monoclinic HfO2, magnesium-for-hafnium substitution neighboring a carbon-for-oxygen substitution, charge 0, spin 1, on the O site with 3 Hf at a mean 2.08 Å, about C1 symmetry, nucleus: Hf with 6 O at 2.03 to 2.28 Å and 1 C at 2.47 Å, 2.47 Å from the atom with the most spin; DD-PBE0 on HSE06 geometries (remark: the ground state is unsure; the isotropic part lacks core polarization); isotropic ¹⁷⁷Hf hyperfine coupling a 49.2 MHz; axial ¹⁷⁷Hf hyperfine coupling b (A∥ = a + 2b) 4.79 MHz
hafnium zirconium oxide HfZrO4 (space group No. 7), silicon-for-hafnium substitution neighboring a silicon-for-hafnium substitution, polar orthorhombic phase, Hf and Zr in alternate (001) planes, charge -1, spin 1/2, about C1 symmetry, nucleus: Hf with 7 O at 2.04 to 2.33 Å, 3.53 Å from the atom with the most spin; r2SCAN on HSE06 geometries (remark: hardly checked against measurements for such a metal; this charge is never the stable one; the isotropic part lacks core polarization); isotropic ¹⁷⁷Hf hyperfine coupling a 6.08 MHz; axial ¹⁷⁷Hf hyperfine coupling b (A∥ = a + 2b) -0.33 MHz
HfSiO4 (space group No. 141), yttrium-for-hafnium substitution neighboring a nitrogen-for-oxygen substitution, charge 0, spin 1, about Cs symmetry, nucleus: Hf with 7 O at 2.04 to 2.30 Å and 1 N at 2.23 Å, 2.23 Å from the atom with the most spin; HSE06 hybrid DFT (remark: the isotropic part lacks core polarization); isotropic ¹⁷⁷Hf hyperfine coupling a -15.9 MHz; axial ¹⁷⁷Hf hyperfine coupling b (A∥ = a + 2b) -0.71 MHz
α-quartz SiO2 (space group P3221), Hf on Si's site next to P on Si's site, charge 0, spin 1/2, about C1 symmetry, nucleus: Hf with 5 O at 1.91 to 2.82 Å, part of the defect, 3.17 Å from the atom with the most spin; r2SCAN on HSE06 geometries (remark: this charge is never the stable one; the isotropic part lacks core polarization); isotropic ¹⁷⁷Hf hyperfine coupling a 3.98 MHz; axial ¹⁷⁷Hf hyperfine coupling b (A∥ = a + 2b) 0.22 MHz